Al$_{3}$CuNiRu (space group P4mm); r2SCAN meta-GGA; density: 6.628 g/cc; mean nearest-neighbour distance: 2.525 angstrom; unit-cell edge length a: 2.975 angstrom; c: 8.612 angstrom; mean distance d$_{avg}$ of the 14 nearest atoms from the Ru site: 2.714 angstrom
AlIn2As3 (space group P6322); r2SCAN meta-GGA; density: 6.143 g/cc; mean nearest-neighbour distance: 2.775 angstrom; unit-cell edge length a: 6.768 angstrom; c: 6.560 angstrom; average distance between Al and its 6 nearest neighbours: 2.760 angstrom; average distance between In and its 6 nearest neighbours: 2.805 angstrom
Br$_{6}$CsIn$_{2}$Rb (space group Cm); r2SCAN meta-GGA; density: 3.563 g/cc; mean nearest-neighbour distance: 2.783 angstrom; unit-cell edge length a: 15.77 angstrom; length of lattice vector b: 9.224 angstrom; c: 6.477 angstrom; lattice angle β of the conventional cell: 113.4 deg
Al$_{3}$Ga$_{4}$N$_{7}$ (space group R3m); r2SCAN meta-GGA; density: 4.951 g/cc; mean nearest-neighbour distance: 1.913 angstrom; unit-cell edge length a: 3.142 angstrom; c: 53.90 angstrom; mean distance d$_{avg}$ of the 4 nearest atoms from the N site: 1.924 angstrom
GeLuNi$_{4}$ (space group F$\bar{4}$3m); r2SCAN meta-GGA; density: 10.18 g/cc; mean nearest-neighbour distance: 2.534 angstrom; unit-cell edge length a: 6.802 angstrom; mean distance d$_{avg}$ of the 16 nearest atoms from the Ge site: 2.850 angstrom
Cs6OTeS (space group P3m1); r2SCAN meta-GGA; density: 4.479 g/cc; mean nearest-neighbour distance: 3.037 angstrom; unit-cell edge length a: 8.093 angstrom; c: 6.361 angstrom; average distance between Te and its 12 nearest neighbours: 3.983 angstrom; average distance between S and its 12 nearest neighbours: 3.962 angstrom
Co$_{2}$Hf$_{3}$Sc (space group Fmm2); r2SCAN meta-GGA; density: 10.77 g/cc; mean nearest-neighbour distance: 2.662 angstrom; average distance between Sc and its 4 nearest neighbours: 2.715 angstrom; average distance between Hf and its 4 nearest neighbours: 2.665 angstrom
B$_{4}$Cl$_{3}$FSe$_{4}$ (space group Amm2); HSE06+D3; density: 2.632 g/cc; mean nearest-neighbour distance: 1.730 angstrom; unit-cell edge length a: 7.407 angstrom; length of lattice vector b: 6.372 angstrom; c: 12.95 angstrom; nearest-neighbor distance averaged over F atoms: 1.314 angstrom
Cu$_{3}$NiTi$_{4}$ (space group P4mm); r2SCAN meta-GGA; density: 6.584 g/cc; mean nearest-neighbour distance: 2.551 angstrom; unit-cell edge length a: 4.351 angstrom; c: 5.873 angstrom; mean distance d$_{avg}$ of the 14 nearest atoms from the Ni site: 2.760 angstrom
Ca2NiPd (space group Fm-3m); r2SCAN meta-GGA; density: 4.939 g/cc; mean nearest-neighbour distance: 2.992 angstrom; unit-cell edge length a: 6.909 angstrom; mean distance d$_{avg}$ of the 8 nearest atoms from the Ni site: 2.992 angstrom
O$_{7}$Sb$_{4}$ (space group P$\bar{1}$); r2SCAN meta-GGA; density: 6.078 g/cc; mean nearest-neighbour distance: 1.985 angstrom; unit-cell edge length a: 6.633 angstrom; length of lattice vector b: 7.396 angstrom; c: 7.426 angstrom; mean radius of the first coordination shell around the antimony site: 2.209 angstrom
AlGaPSb (space group Pmc21); HSE06 hybrid DFT; density: 4.230 g/cc; mean nearest-neighbour distance: 2.450 angstrom; unit-cell edge length a: 4.095 angstrom; length of lattice vector b: 7.093 angstrom; c: 6.743 angstrom; average distance between Al and its 4 nearest neighbours: 2.502 angstrom
AgAu (space group Pmma); r2SCAN meta-GGA; density: 14.53 g/cc; mean nearest-neighbour distance: 2.852 angstrom; average distance between Au and its 12 nearest neighbours: 2.911 angstrom; average distance between Ag and its 12 nearest neighbours: 2.909 angstrom
CuLuY$_{2}$ (space group P4/mmm); r2SCAN meta-GGA; density: 6.583 g/cc; mean nearest-neighbour distance: 3.113 angstrom; unit-cell edge length a: 3.463 angstrom; c: 8.754 angstrom; mean distance d$_{avg}$ of the 12 nearest atoms from the Lu site: 3.561 angstrom
BrI$_{3}$MgV (space group C2/m); r2SCAN+D3(BJ); density: 4.655 g/cc; mean nearest-neighbour distance: 2.780 angstrom; unit-cell edge length a: 13.57 angstrom; length of lattice vector b: 8.077 angstrom; c: 9.633 angstrom; lattice angle β of the conventional cell: 133.6 deg
C$_{2}$ClFLa$_{2}$P$_{4}$ (space group Pm); r2SCAN meta-GGA; density: 3.610 g/cc; mean nearest-neighbour distance: 2.011 angstrom; unit-cell edge length a: 6.647 angstrom; length of lattice vector b: 4.588 angstrom; c: 7.428 angstrom; lattice angle β of the conventional cell: 102.8 deg